Simulation summary

Crystal & Space group & Case & Functional & Remark & Result & lab value \\
\hline
cubic Ag$_{3}$TaTe$_{4}$ & P-43m & evaluated at temperature T = 300 K & r2SCAN+rVV10 & - & cubic forces at classical thermal displacements percent of harmonic 21; four phonon percent of heat carrying phonons scattering 32; tunnelling percent of conductivity 2 & - \\
monoclinic Bi$_{4}$Ti$_{3}$O$_{12}$ & Cc & - & HSE06 & - & electronic permittivity 5.79; refractive index 2.41; birefringence 0.074; reflectance below the gap 0.170; electronic polarisability 35.9 Å³ per formula unit & Bi4Ti3O12 (phase not stated): refractive index = 2.59 (single crystal) \\
cubic Hf$_{3}$GeO$_{8}$ & P-43m & positive charge carriers (holes) & HSE06 + SOC & - & Seebeck coefficient at 900 K (doping 1e+18 per cm³) 911 μV/K; Seebeck coefficient at 900 K (doping 1e+19 per cm³) 712 μV/K; Seebeck coefficient at 900 K (doping 1e+20 per cm³) 514 μV/K; Seebeck coefficient at 900 K (doping 1e+21 per cm³) 314 μV/K & - \\
monoclinic Ag$_{2}$MgP$_{2}$S$_{6}$ & C2/c & - & HSE06 & - & electronic permittivity 5.22; refractive index 2.29; birefringence 0.413; reflectance below the gap 0.153; electronic polarisability 33.1 Å³ per formula unit & - \\
rhombohedral LaMg$_{3}$Sb$_{3}$ & R-3 & evaluated at temperature T = 300 K & r2SCAN+rVV10 & - & frequency below which heat is carried in 100 nm grains (50%) 44 cm-1; frequency below which heat is carried in 100 nm grains (90%) 101 cm-1 & - \\
Sr6CdZr(BO3)6 & R-3 & - & r²SCAN & - & electronic permittivity 3.14; ionic permittivity 9.00; refractive index 1.77; birefringence 0.042; reflectance below the gap 0.078; electronic polarisability 40.2 Å³ per formula unit & - \\
Ag5Mg3F12 & P-62m & - & r²SCAN & - & vibrational free energy (50 K) 41 meV/atom; vibrational free energy (100 K) 37 meV/atom; vibrational free energy (200 K) 20 meV/atom; vibrational free energy (298 K) -6 meV/atom; vibrational free energy (600 K) -128 meV/atom; vibrational free energy (1000 K) -348 meV/atom & - \\
monoclinic GeNb$_{2}$O$_{6}$ & Cc & - & r²SCAN & - & electronic permittivity 5.85; ionic permittivity 30.9; refractive index 2.42; birefringence 0.195; reflectance below the gap 0.172; electronic polarisability 16.9 Å³ per formula unit & - \\
tetragonal BeGeSb$_{2}$ & I-42d & - & r2SCAN+rVV10 & - & vibrational free energy (50 K) 41 meV/atom; vibrational free energy (100 K) 37 meV/atom; vibrational free energy (200 K) 19 meV/atom; vibrational free energy (298 K) -9 meV/atom; vibrational free energy (600 K) -134 meV/atom; vibrational free energy (1000 K) -359 meV/atom & - \\
monoclinic CdZn$_{2}$Se$_{3}$ & Cc & - & r2SCAN+rVV10 and r2SCAN & signs depend on the cell's orientation & piezoelectric strain coefficient (d31) -1.2 pC/N; piezoelectric strain coefficient (d32) -0.9 pC/N; piezoelectric strain coefficient (d33) 2.3 pC/N; piezoelectric strain coefficient (d35) 0.3 pC/N & - \\
orthorhombic LuTiO$_{3}$ & Pnma & - & r2SCAN+U & - & vibrational free energy (50 K) 62 meV/atom; vibrational free energy (100 K) 60 meV/atom; vibrational free energy (200 K) 51 meV/atom; vibrational free energy (298 K) 34 meV/atom; vibrational free energy (600 K) -56 meV/atom; vibrational free energy (1000 K) -231 meV/atom & - \\
Ce2O3 & P-3m1 & - & r2SCAN+U & - & rms displacement at 298 K (Ce, c) 0.074 Å; rms displacement at 298 K (Ce, perpendicular to c) 0.077 Å; rms displacement at 298 K (O, c) 0.100 Å; rms displacement at 298 K (O, perpendicular to c) 0.098 Å & - \\
hexagonal Sr$_{3}$SbN & P6$_{3}$/mmc & - & r2SCAN + SOC & - & undoped conductivity over relaxation time (a, 600 K) 2.8e-05 ×10¹⁸ per Ω m s; undoped conductivity over relaxation time (a, 900 K) 0.0023 ×10¹⁸ per Ω m s; undoped conductivity over relaxation time (c, 600 K) 8.1e-05 ×10¹⁸ per Ω m s; undoped conductivity over relaxation time (c, 900 K) 0.0072 ×10¹⁸ per Ω m s & - \\
CuFeO(PO4) & Pnma & - & r2SCAN+U & - & rms displacement at 298 K (Cu, a) 0.088 Å; rms displacement at 298 K (Cu, b) 0.071 Å; rms displacement at 298 K (Cu, c) 0.069 Å; rms displacement at 298 K (Fe, a) 0.074 Å; rms displacement at 298 K (Fe, b) 0.066 Å; rms displacement at 298 K (Fe, c) 0.068 Å & - \\
tetragonal CsAs$_{4}$F$_{13}$ & I-4 & - & r²SCAN & - & elastic constant (C11) 21.4 GPa; elastic constant (C12) 9.7 GPa; elastic constant (C13) 12.8 GPa; elastic constant (C33) 30.6 GPa; elastic constant (C44) 8.3 GPa; elastic constant (C66) 5.4 GPa & - \\
3R-CuAlO$_{2}$ & - & positive charge carriers (holes) & r2SCAN + SOC & - & highest power factor over relaxation time (300 K) 67 ×10¹⁰ W/(m K² s); highest power factor over relaxation time (600 K) 95 ×10¹⁰ W/(m K² s); highest power factor over relaxation time (900 K) 110 ×10¹⁰ W/(m K² s) & - \\
orthorhombic RuIr$_{3}$O$_{8}$ & Immm & - & r²SCAN & - & rms displacement at 298 K (Ru, a) 0.042 Å; rms displacement at 298 K (Ru, b) 0.046 Å; rms displacement at 298 K (Ru, c) 0.048 Å; rms displacement at 298 K (Ir, a) 0.039 Å; rms displacement at 298 K (Ir, b) 0.045 Å; rms displacement at 298 K (Ir, c) 0.044 Å & - \\
cubic Ba$_{2}$TiSnO$_{6}$ & Fm-3m & evaluated at temperature T = 600 K & r²SCAN & - & frequency below which heat is carried (50%) 78 cm-1; frequency below which heat is carried (90%) 295 cm-1 & - \\
scheelite-type GdVO$_{4}$ & - & evaluated at temperature T = 600 K & r²SCAN & - & frequency below which heat is carried (50%) 67 cm-1; frequency below which heat is carried (90%) 300 cm-1 & - \\
ZnBr2 & I41/acd & at 300 K & r2SCAN+rVV10 & - & cubic forces at classical thermal displacements percent of harmonic 23; four phonon percent of heat carrying phonons scattering 15; tunnelling percent of conductivity 31 & - \\
BaCuSnSe3 & P21/m & - & r2SCAN+rVV10 & has imaginary modes & most imaginary phonon frequency -42 cm-1; highest phonon frequency 198 cm-1 & - \\
monoclinic CuTaO$_{3}$ & C2/m & electron transport & HSE06 + SOC & - & Seebeck coefficient at 300 K (doping 1e+18 per cm³) -746 μV/K; Seebeck coefficient at 300 K (doping 1e+19 per cm³) -548 μV/K; Seebeck coefficient at 300 K (doping 1e+20 per cm³) -349 μV/K; Seebeck coefficient at 300 K (doping 1e+21 per cm³) -148 μV/K & - \\
orthorhombic BaDy$_{2}$MnO$_{5}$ & Pnma & evaluated at temperature T = 600 K & r2SCAN+U & - & lattice thermal conductivity (a) 1.8 W/(m K); lattice thermal conductivity (b) 2.2 W/(m K); lattice thermal conductivity (c) 1.8 W/(m K) & - \\
tetragonal Rb$_{2}$KInF$_{6}$ & - & electron transport & HSE06 + SOC & - & Seebeck coefficient at 900 K (doping 1e+18 per cm³) -561 μV/K; Seebeck coefficient at 900 K (doping 1e+19 per cm³) -364 μV/K; Seebeck coefficient at 900 K (doping 1e+20 per cm³) -177 μV/K & - \\
monoclinic Ba$_{2}$Se$_{3}$ & C2/m & - & r2SCAN+rVV10 & - & mean phonon frequency (Ba) 83 cm-1; mean phonon frequency (Se) 110 cm-1 & - \\
monoclinic Sr$_{2}$Ag$_{2}$IrO$_{6}$ & C2/m & - & r²SCAN & has imaginary modes; may be too low, without LO-TO splitting & highest phonon frequency 688 cm-1 & - \\
cubic TaMnFeSn & F-43m & evaluated at temperature T = 300 K & r²SCAN & - & frequency below which heat is carried (50%) 72 cm-1; frequency below which heat is carried (90%) 127 cm-1 & - \\
In3AlAs4 & P-43m & electrons & HSE06 + SOC & - & Seebeck coefficient at 600 K (doping 1e+18 per cm³) -239 μV/K; Seebeck coefficient at 600 K (doping 1e+19 per cm³) -91 μV/K & - \\
YPdAuSi2 & I-4m2 & - & PBEsol + SOC & - & plasma energy 5.3 eV; root mean square Fermi speed 0.78 ×10⁶ m/s; states of both spins at Fermi level 0.31 per eV per atom; electron phonon coupling lambda 0.32; transport electron phonon coupling 0.33; phonon energy below which half of the transport coupling lies 14 meV & - \\
BiCu2AlSe4 & I-42m & electrons & r2SCAN + SOC & The undoped crystal's own electrons and holes change the coefficient by 10 μV/K or more up to 10¹⁹ per cm³ at 300 K, up to 10²⁰ at 600 K and up to 10²⁰ at 900 K, and the second set's often at heavier doping and lower temperature too. Those values, of which some even have their sign reversed, hang on the gap, and on giving electrons and holes the same relaxation time. r2SCAN usually makes a gap too narrow. HSE06 gives these bands a gap of 0.38 eV & Seebeck coefficient at 900 K (doping 1e+18 per cm³) 23 μV/K; Seebeck coefficient at 900 K (doping 1e+19 per cm³) 13 μV/K; Seebeck coefficient at 900 K (doping 1e+20 per cm³) -71 μV/K; Seebeck coefficient at 900 K (doping 1e+21 per cm³) -85 μV/K & - \\
orthorhombic LaHf$_{2}$F$_{11}$ & Ibam & - & r²SCAN & - & vibrational free energy (50 K) 49 meV/atom; vibrational free energy (100 K) 46 meV/atom; vibrational free energy (200 K) 32 meV/atom; vibrational free energy (298 K) 9 meV/atom; vibrational free energy (600 K) -100 meV/atom; vibrational free energy (1000 K) -302 meV/atom & - \\
monoclinic AuInS & P2$_{1}$/c & evaluated at temperature T = 300 K & r²SCAN & - & cubic forces at classical thermal displacements percent of harmonic 20; four phonon percent of heat carrying phonons scattering 9; tunnelling percent of conductivity 1 & - \\